DFT results

r2SCAN+rVV10 run on adsorbed ClF3 on hydroxylated bixbyite-type Y2O3(111), 3.1 bridging OH/nm², adsorbed without dissociation, 0.52/nm² (remark: at best metastable, as a reacted form is lower in r2SCAN+rVV10) finished: shortest bond from adsorbate F to surface Y = 2.34 Å, shortest bond from adsorbate Cl to surface O = 1.83 Å, largest change in Cl-F bond length on adsorption = 0.239 Å
r2SCAN+rVV10//rev-vdW-DF2 run on Ir(C2H4)2(acac) on Ir(111) with 7.4 O atoms nm⁻² preadsorbed, 1.61 nm² cell, acac: acetylacetonate (remark: the same calculation in rev-vdW-DF2 missed its lab check on clean surfaces) finished: adsorption energy (negative if bound) = -2.29 eV